Computed values

* Ge₁₁Si₃ (Cm, no. 8): PET-OMAD-S (machine-learned potential) (remark: without LO-TO splitting) highest phonon wavenumber at q = 0 (without LO–TO splitting) 389 1/cm
* PdPt₂IrSi₄ (Pm, no. 6): MACE-MPA-0 (machine-learned potential) (remark: without LO-TO splitting) highest phonon wavenumber at q = 0 (without LO–TO splitting) 375 1/cm
* ZrNbGe₂O₈ (P-4m2, no. 115), 6 GPa: DFT (PBEsol) cell volume per atom 10.2 Å³ per atom
* Ni₃FePrB (P6/mmm, no. 191): DFT (PBE) ΔH_f -0.30 eV per atom
* BeF₂ (Fm-3m, no. 225): DFT (PBEsol) ρ 3.385 g/cm3, nearest-neighbor distance averaged over all atoms 1.957 Å, lattice constant a 4.518 Å, shortest interatomic distance involving Be 1.957 Å [experiment: BeF2 (amorphous, glass): density 1.99 g/cm³]
* ordered In₀.₇₅Ga₀.₂₅Se₀.₇₅S₀.₂₅ (P3m1, no. 156), under biaxial strain of +2% in the (0001) plane, other dimensions fixed: PBE+D3(BJ) strain energy E_s 5.519 meV per atom, average in-plane normal stress (+ tensile, − compressive) 1.704 GPa
* ZrTi3S8, sheet: PBE+rVV10L ionization energy 5.96 eV
* Zr₃SiO₈ (P2/m, no. 10): DFT (r2SCAN) average electron effective mass 0.73 m_0
* AlLiO₂ (P3m1, no. 156): DFT (PBE) lattice constant a 3.065 Å, lattice constant c 5.050 Å, ρ 2.664 g/cm3, nearest-neighbor distance averaged over all atoms 1.783 Å, shortest interatomic distance involving Al 1.691 Å [experiment: AlLiO2 (phase not stated): density 2.615 g/cm³]
* Na2HCl (R-3m), -0.5% biaxial strain in the (10-10) plane: DFT (PBE) (remark: without LO-TO splitting) highest phonon wavenumber at q = 0 (without LO–TO splitting) 655 1/cm
* Sn₂NiRb₂O₆ (C222₁, no. 20): PBE+U total magnetic moment per atom 0.18 μB per atom
* SrZrO3 (Imma): HSE06@PBE theoretical E_g 5.43 eV
* ReWSe₄ (P-6m2, no. 187), 2 GPa: r²SCAN+rVV10 density of states within about 0.2 eV of the Fermi energy 0.381 states/eV per atom, spin polarization ratio near the Fermi energy 46.05 %, largest local magnetic moment (spin contribution) 0.720 Bohr magnetons
* RuKO₄ (I4₁/a, no. 88), biaxially strained by +1.5% in the (110) plane: DFT (PBEsol) lattice constant c 12.77 Å, ρ 3.341 g/cm3, nearest-neighbor distance averaged over all atoms 1.906 Å, shortest Ru–neighbor distance in the first coordination shell 1.730 Å, longest center-to-vertex distance in the Ru coordination polyhedron 1.730 Å, ε_zz (z normal to the (110) plane) -1.113 % [experiment: unstrained RuKO4 (I41/a): density 3.32 g/cm³; unstrained RuKO4 (scheelite type, I41/a): a = 5.609, c = 12.991 Å (X-ray diffraction)]
* Na₆CTe (P-6m2, no. 187): PBE+rVV10L (remark: doubtful: it includes the strain energy of another functional's geometry) ΔH_f 0.19 eV per atom
* stannite-type FeCu₂GeSe₄: DFT (r2SCAN) cell volume per atom 21.6 Å³ per atom
* Al₂ScYO₆ (P-3m1, no. 164): DFT (PBE) bulk modulus B_0 182 GPa
* 1T-WS₂ (P-3m1, no. 164): rev-vdW-DF2 theoretical E_g 0.00 eV [experiment: WS2 (layer-type, P63/mmc): band gap 1.35 eV]
* Cr₂Mo₄CN₅ (P3m1, no. 156), biaxially strained by -3.6% in the (0001) plane: DFT (PBEsol) lattice constant a 2.693 Å, lattice constant c 16.78 Å, ρ 8.979 g/cm3, nearest-neighbor distance averaged over all atoms 2.074 Å, shortest Cr–neighbor distance in the first coordination shell 1.988 Å, longest center-to-vertex distance in the Cr coordination polyhedron 2.015 Å
* L11 CuPt, +2% uniaxial strain parallel to [0001]: DFT (PBE) density of states within about 0.2 eV of the Fermi energy 0.427 states/eV per atom, mean Fermi speed 7.528 10⁵ m/s, strain energy E_s 3.761 meV per atom, applied uniaxial stress (σ > 0 for tension) 4.651 GPa
* ordered In₀.₂₅Ga₀.₂₅Al₀.₅N (P3m1, no. 156), biaxially strained by +1% in the (11-20) plane: DFT (PBEsol) ε_zz (z normal to the (11-20) plane) -0.667 %
* Pb4Mn2O7 (Cmce): PBE+U largest local magnetic moment (spin contribution) 3.860 Bohr magnetons
* TaLi₂SbO₆ (R3, no. 146): DFT (PBE) ΔH_f -2.21 eV per atom
* ordered GaSe₀.₂₅S₀.₇₅ (P3m1, no. 156), biaxially strained by -0.75% in the (0001) plane: PBE+D3 (remark: doubtful) average electron effective mass 0.18 m_0